DFT results

the (100) Pb3S2Se surface (space group P2_1/m, no. 11) (film thickness 14.6 Å) was studied in WC, where its EA equals 3.8 eV. Within HSE06, the (110) In2TeS surface (space group Pmn2_1, no. 31) (film thickness 15.6 Å) is found to have an EA of 4.0 eV. Within HSE06, the (010) surface of CdZnS2 (space group Cm) (3.9 Å film) is found to have an EA of 3.3 eV. Within PBEsol, the (100) surface of Ba2ThAg2Se5 (space group C2/m) (12.7 Å film) is found to have an EA of 3.3 eV. Within HSE03, the (100) Cs2CaCl2I2 surface (space group I4/mmm, no. 139) (film thickness 5.4 Å) is found to have an EA of 1.4 eV. Within LDA, the (010) K2CdO2 surface (space group Pbcn, no. 60) (film thickness 9.2 Å) is found to have an EA of 2.0 eV. An atomically thin sheet of ZrTeS4 (space group P2/m, no. 10) (N = 2 layers) was studied in r²SCAN+D3(BJ), where its EA equals 4.8 eV. the (010) GaAlAsSb surface (space group Pmm2, no. 25) (film thickness 14.6 Å) was studied in HSE06, where its EA equals 4.0 eV. An atomically thin sheet of Sb6SSe3Te5 (space group Cm, no. 8) (N = 2 layers) was studied in r²SCAN+D3(BJ) (remark: doubtful), where its EA equals 4.4 eV. the (110) thortveitite-type Sc2Ge2O7 surface (film thickness 5.1 Å) was studied in HSE06, where its EA equals 2.7 eV. The (100) surface of Rb2CaCl2I2 (space group I4/mmm) (8.0 Å film) was studied in r2SCAN, where its EA equals 1.3 eV. Within PBEsol+D3(BJ), the (010) CdHgZn3Te5 surface (space group Cm, no. 8) (film thickness 6.6 Å) is found to have an EA of 3.7 eV. An atomically thin sheet of LiCrBr4 was studied in LDA, where its EA equals 5.6 eV. the (010) SnGeSi surface (space group Imma, no. 74) (H-passivated thin film, t = 4.2 Å) was studied in PBEsol, where its EA equals 3.6 eV. Within LDA, the (001) CdGa2SnO6 surface (space group C2/c, no. 15) (film thickness 8.3 Å) is found to have an EA of 5.8 eV. Within PBEsol, the (100) GaAl4PSb4 surface (space group Imm2, no. 44) (film thickness 6.4 Å) is found to have an EA of 5.0 eV. Within HISS+SOC, the (0001) SrAg2S2 surface (space group P-3m1, no. 164) (film thickness 13.8 Å) is found to have an EA of 3.0 eV. Within HISS+SOC, the (001) Na4UO5 surface (space group I4/m, no. 87) (film thickness 9.2 Å) is found to have an EA of 1.0 eV. The (110) surface of Ba2LaRhO6 (space group Fm-3m) (6.0 Å film) was studied in PBEsol, where its EA equals 3.4 eV. The (100) surface of CdTe (space group Pbca) (7.8 Å film) was studied in PBEsol, where its EA equals 4.4 eV. In the lab, CdTe (F-43m) shows an electron affinity of 4.28 eV (p-type). Within HSE06, the (100) Ba2Cu2O3 surface (space group C2/m, no. 12) (film thickness 12.9 Å) is found to have an EA of 1.2 eV. A neutral Te vacancy (site 2 of 2) in a sheet of In8Te2Se3S3 (32-atom cell) was studied in r2SCAN (remark: doubtful), where its EA equals 4.7 eV. Within PBEsol+D3(BJ), the (110) surface of MgSnBi2 (space group I-42d) (14.2 Å film) is found to have an EA of 4.1 eV. the (010) NaO2Br surface (space group P2_1/c, no. 14) (film thickness 5.7 Å) was studied in HISS, where its EA equals 1.4 eV. Within WC, the (110) surface of CsPdCl3 (space group Ibam) (8.3 Å film) is found to have an EA of 4.2 eV. Within PBEsol, the (100) B5N4P surface (space group I-4, no. 82) (film thickness 9.0 Å) is found to have an EA of 3.8 eV. the (11-20) KTlCl2 surface (space group R3m, no. 160) (film thickness 8.7 Å) was studied in PBEsol, where its EA equals 1.7 eV. The (001) surface of LiAlH4 (space group I41/a) (7.8 Å film) was studied in rev-vdW-DF2, where its EA equals 2.3 eV. Within HSE06, the (001) monoclinic ZnAs2 surface (film thickness 11.7 Å) is found to have an EA of 4.6 eV. An atomically thin sheet of YFBr2 (space group Immm, no. 71) (N = 2 layers) was studied in r²SCAN+D3(BJ), where its EA equals 3.6 eV. An atomically thin sheet of Lu2CAt2 (space group P-3m1, no. 164) (N = 3 layers) was studied in HSE06+D3, where its EA equals 4.0 eV. Within PBEsol, the (11-20) surface of Ca2Au2PSb (space group P3m1) (6.7 Å film) is found to have an EA of 3.4 eV.